Calculated properties

Task: estimate the r²SCAN+rVV10 result for germanium (100) surface, initially bare with p(2×2) buckled dimers, after adsorption of 6.3 × 10¹⁴ HBr molecules/cm² (1.28 nm^2 surface supercell) (remark: a rebuilt layer, which a real surface needn't reach).
Answer: ⟨q_Bader⟩, added Br, CN_Ge = 1 -0.45 e and mean bonded Br-Ge interatomic distance, added Br attached to 1 Ge 2.323 Å

Task: estimate the RPBE//rev-vdW-DF2 result for the surface reaction CH3CHCHCH2_ads → CH2CHCHCH2_ads + H_ads on single-crystal Mo(110) (remark: not checked against measurements).
Answer: reaction energy for separately adsorbed reactants and products -0.40 eV

Q: What does PBE0-D3(BJ)//ωB97X-D3(BJ) give for gaseous RhH(PF3) (name: hydrido(trifluorophosphine)rhodium) (remark: not checked against measurements)?
A: The vertical ionization energy is 8.20 eV, the adiabatic ionization energy is 7.90 eV, the VEA is 0.69 eV, the adiabatic electron affinity EA_ad is 1.42 eV and the vertical photodetachment energy of the anion is 2.53 eV.

Q: What does PBE0-D3(BJ) give for the gas-phase reaction ZrCl3(OiPr) → ZrCl3(OH) + propene?
A: The transition-state imaginary wavenumber (magnitude) is 969 cm^-1, the C-H distance of the breaking bond at the TS is 1.201 Å, the O-C distance of the breaking bond at the TS is 2.325 Å and the internuclear distance of the partially formed O-H bond in the activated complex is 1.593 Å.

Q: What does r²SCAN+rVV10 give for polar orthorhombic (Pca21) Hf0.5Zr0.5O2 with Sn on 6.25% of the cation sites and uncompensated vacancies on 3.12% of the O sites (stress-free, one quasi-random Hf15Zr15Sn2O62 cell, single domain, axis 1 the long one and 3 along the polarization as counted from fluorite) (remark: not checked against measurements)?
A: The elastic modulus C11 is 345 GPa, the elastic modulus C22 is 353 GPa, the elastic modulus C33 is 356 GPa, the elastic modulus C23 is 117 GPa, the elastic modulus C13 is 98 GPa and the elastic modulus C12 is 122 GPa.

Task: estimate the r²SCAN + T-matrix and Boltzmann transport result for Hf on Be's site in wurtzite BeO [P63mc] (charge +2, no free-carrier scattering, 1e20 defects/cm³) (remark: this method missed its lab check on dopants that give free carriers; the defect's scattering is probably a little low; rough, as an atom is too loosely held to be harmonic).
Answer: κ_lat perpendicular to c at 300 K 117 W m⁻¹ K⁻¹ and lattice thermal conductivity along the c axis at 300 K 125 W m⁻¹ K⁻¹

Task: estimate the RPBE result for Re3B [Cmcm] (remark: not checked against measurements; the lattice has imaginary phonons at 295 K in one or more functionals).
Answer: areal ballistic conductance for transport normal to the (111) plane 0.895 ×10¹⁵ S/m² and average Sharvin conductance per unit area over all plane orientations 0.793 ×10¹⁵ S/m²

Q: What does r²SCAN+rVV10 give for the removal of one surface atom as AlH3(g) on initially bare Al(100), after adsorbing 25.1 H per nm² (1.27 nm² cell) (remark: not checked against measurements; a rebuilt layer, which a real surface needn't reach; an upper bound)?
A: The ΔE_rem (minimum over sites found, any ligands supplied by the surface) is 1.84 eV.

Q: What does rev-vdW-DF2 give for CNH2 on Si-terminated MnP-type RhSi(011), axes b < a < c?
A: The adsorbate net charge from Bader charge analysis is -0.51 e, the ΔΦ upon adsorption (1 adsorbate per 1.58 nm²) is -0.66 eV and the top harmonic vibrational frequency of the adsorbed species is 3461 cm^-1.

Task: estimate the RPBE on r²SCAN+rVV10 geometries result for a polar Pca2_1 Hf0.5Zr0.5O2(001) slab between the (110) faces of two tungsten electrodes shorted together (8 cation planes thick, ordered alloy, bcc W strained to fit the film, single domain, polarization counted from cubic fluorite, with Si in place of all the outermost cations at its top interface, polarized toward the top interface) (remark: not checked against measurements).
Answer: shift in the top-electrode electron injection barrier, referenced to the stoichiometric interface -0.61 eV

Task: estimate the r²SCAN+rVV10 result for P21/c ZrO2 (epitaxially strained to the (111) plane of the polar phase at -1% biaxial strain, in its own lowest-energy orientation) (remark: the monoclinic phase is strongly distorted).
Answer: V per cation 35.21 Å³ and half the trace of the in-plane stress tensor (tensile positive) 0.3 GPa

Q: What does ωB97M-V/SMD//B3LYP-D4 give for the Si–C cleavage reaction of Si(OH)3-CH2SiH3 (a cluster modeling SiC or SiCO) with HF in water (no further explicit waters, etchant at 1 mol/L, associative path) (remark: this method missed its lab check)?
A: The electronic energy of the pre-reaction complex with respect to the separated reactants is -30.0 kJ/mol, the E_elec rel. to isolated reactants (TS1, Si-F formation/H transfer) is 52.3 kJ/mol, the electronic energy of the adduct intermediate relative to the separated reactants is 1.7 kJ/mol, the electronic energy ΔE_el of the second TS (H transfer with rupture of the Si–C bond) referenced to the infinitely separated reactants is 117.8 kJ/mol and the electronic energy of the post-reaction complex with respect to the separated reactants is -137.2 kJ/mol.

Task: estimate the r²SCAN-D4//ωB97X-D3(BJ) result for the gas-phase dissociative electron attachment e⁻ + Sb(OMe)2 → Sb(OMe)⁻ + OCH3 (remark: not checked against measurements).
Answer: thermodynamic threshold energy at 0 K 1.58 eV

Task: estimate the rev-vdW-DF2 result for Cl atom adsorbed on Ir(111) at an I precoverage of 5.8 nm⁻² (cell cross-section 1.03 nm^2) (remark: this method missed its lab check on clean surfaces).
Answer: ΔE_ads (negative for stable adsorption) -3.09 eV and adsorption energy difference from the bare surface (positive if weaker) 0.13 eV

Q: What does r2SCAN give for an O atom (of a hydroxyl; neighbours Ga at 1.88 Å (which has 4 O), Zn at 2.06 Å (5 O); H at 0.992 Å; 0.99 Å from the defect) at interstitial H (charge +1; as a hydroxyl; nearest metals Zn at 2.3 Å, Ga at 2.4 Å, Zn at 2.8 Å, In at 3.0 Å and Ga at 3.1 Å) in a-InGaZnO4 (remark: such values missed their lab check; a learned potential made the glass; the structure isn't a minimum in HSE06; includes a lasting rearrangement of the glass)?
A: The nuclear quadrupole coupling constant C_Q of ¹⁷O is -4.74 MHz and the quadrupolar asymmetry is 0.50.

Task: estimate the HSE06 ΔSCF on r²SCAN geometries result for an O atom (neighbours Ga at 1.92 Å (which has 4 O), Zn at 1.99 Å (4 O), Zn at 2.06 Å (4 O), In at 2.28 Å (6 O); 2.36 Å from the defect) at an O vacancy holding one H (charge +1; as H on metal; the missing O was bonded to 2 Ga and 1 Zn; nearest metals Ga at 1.7 Å, Ga at 1.9 Å, Zn at 2.0 Å, In at 3.2 Å and Zn at 3.4 Å) in amorphous In-Ga-Zn oxide (In:Ga:Zn = 1:1:2) (remark: not checked against measurements; a learned potential made the glass; without the cell's charged background, about 0.2 eV higher per unit of positive charge).
Answer: ΔBE(O 1s) relative to the O mean in the defect-free film 0.39 eV

Task: estimate the r2SCAN result for H at the Cu Σ11 (113) symmetric tilt GB with [1-10] tilt axis (fcc) (most energetically favourable interstice, solute density of one atom per 0.85 nm²) (remark: this method missed its lab check).
Answer: energy change on moving the solute from an interstitial site in bulk Cu to the segregation site -0.11 eV

Task: estimate the RPBE//r²SCAN+rVV10 result for the reaction In* + 3 HCl(g) + NMe3(g) → In vacancy holding 3 H + InCl3(NMe3)(g) at a top In atom (originally bonded to 5 O) on clean In2O3(111) slab with the bixbyite structure (1.78 nm^2 surface supercell) (remark: not checked against measurements; the last uptake includes an O atom's return to its site).
Answer: ΔE_rxn per atom removed (overall reaction) -2.50 eV

Task: estimate the LDA result for Al-doped ferroelectric orthorhombic HfO2 (Pca2_1) with 12.5% of the cations substituted, the dopants clustered on neighboring sites and charge-compensating vacancies on 3.12% of the O sites (uniform P → −P switching, O through the cation planes via Pbcm, unstressed Hf28Al4O62 cell) (remark: not checked against measurements).
Answer: ferroelectric switching barrier 146.8 meV per formula unit, relative energy of the reversed state (initial state = 0, dopants not redistributed) 48.8 meV per formula unit and ½ΔP on switching, c-axis component 80.7 μC/cm²

Task: estimate the r2SCAN result for off-center B on Ta's site in TaSi2 [P6222] (remark: not checked against measurements).
Answer: formation energy relative to the most stable B site in the extreme Ta-rich limit, where a native defect has zero formation energy 5.68 eV, formation energy relative to the most stable B site in the extreme Si-rich limit, where a native defect has zero formation energy 0.27 eV and defect formation energy relative to the lowest-energy B site, with chemical potentials halfway between their extremes 2.57 eV

Task: estimate the r2SCAN result for the V_O+H complex in a-GaZnO with Ga:Zn = 1:2 (defect charge +1, H bridging Ga and Zn at 1.64 and 1.94 Å respectively, H to nearest O 2.82 Å) (remark: a learned potential made the glass; this method's wavenumbers just missed their lab check).
Answer: wavenumber of the stiffest harmonic H mode 1608 cm^-1 and q_Bader(H) -0.46 e

Q: What does harmonic transition-state theory on r²SCAN+rVV10//rev-vdW-DF2 give for the reaction CH3CH2CH2* → CH3CH2CH* + H* on Ru/Si-terminated CsCl-type RuSi(110) (remark: the same calculation in rev-vdW-DF2 missed its lab check on barriers)?
A: The log10 of the forward rate constant in s⁻¹ at 200 °C is 6.9, the log10 of the forward rate constant in s⁻¹ at 300 °C is 7.9, the log10 of the forward rate constant in s⁻¹ at 400 °C is 8.6 and the base-10 logarithm of the per-site reverse rate constant in s⁻¹ at 300 °C and unit coverages is 9.6.

Q: What does ωB97M-V//ωB97X-D3(BJ) give for the product complex for the gas-phase abstraction reaction NiCl2 + SiH3 → NiCl + SiH3Cl (doublet spin state) (remark: not checked against measurements)?
A: The enthalpy relative to the separated reactants at 298 K is -217.3 kJ/mol.

Task: estimate the scalar-relativistic MP2 result for the Ar–Ar pair (neutral atoms, isolated) (head-on impact, CM-frame energies, lowest electronic state obtained) (remark: the same calculation in r2SCAN missed its lab check on noble gases' repulsion below 80 eV).
Answer: turning-point distance for a collision energy of 1 eV 2.420 Å, turning-point distance for a collision energy of 3 eV 2.115 Å, turning-point distance for a collision energy of 10 eV 1.749 Å, turning-point distance for a collision energy of 30 eV 1.371 Å, turning-point distance for a collision energy of 300 eV 0.718 Å and turning-point distance for a collision energy of 1000 eV 0.4556 Å